First-principles data

Q: What does SevenNet-0 (machine-learned potential) give for Zn2SnSe4 (I-42m) (remark: without LO-TO splitting)?
A: The top optical phonon is 203 cm-1.

Task: estimate the rVV10 result for InB₂P₃ (P6₃/m) (remark: without LO-TO splitting).
Answer: top optical phonon 803 cm-1

Q: What does HISS give for TaCoNi (Cmcm) (remark: without LO-TO splitting)?
A: The top optical phonon is 338 cm-1.

Q: What does WC give for AgCaTe₂ (P4/mmm) (remark: without LO-TO splitting)?
A: The top optical phonon is 221 cm-1.

Q: What does DFT (PBEsol) give for ZnCuCoSr (R3m) (remark: without LO-TO splitting)?
A: The top optical phonon is 261 cm-1.

Q: What does MACE-MPA-0 (machine-learned potential) give for WV₃C₄ (P4/mmm) (remark: without LO-TO splitting)?
A: The top optical phonon is 622 cm-1.

Task: estimate the PET-OMAD-S (machine-learned potential) result for SnPb₄S₄Te (I4mm) (remark: without LO-TO splitting).
Answer: top optical phonon 236 cm-1

Q: What does PET-MAD-S 1.6 (machine-learned potential) give for Pt₂SbN₃ (P2₁) (remark: doubtful: it relaxed to a cell whose proportions differ from the given one's by over 8%; without LO-TO splitting)?
A: The top optical phonon is 1963 cm-1.

Task: estimate the PET-OMat-S (machine-learned potential) result for La2Ag3Sn6 (I4mm) (remark: without LO-TO splitting).
Answer: top optical phonon 196 cm-1

Q: What does r2SCAN meta-GGA give for BiCoRh₂ (I4/mmm) (remark: without LO-TO splitting)?
A: The top optical phonon is 191 cm-1.

Task: estimate the PET-OMat-S (machine-learned potential) result for PbInAu₄Ag₂Mg₄ (P2/m) (remark: without LO-TO splitting).
Answer: top optical phonon 237 cm-1

Q: What does PET-OMat-S (machine-learned potential) give for AgCo₇Nb₃Ti (R3m) (remark: without LO-TO splitting)?
A: The top optical phonon is 365 cm-1.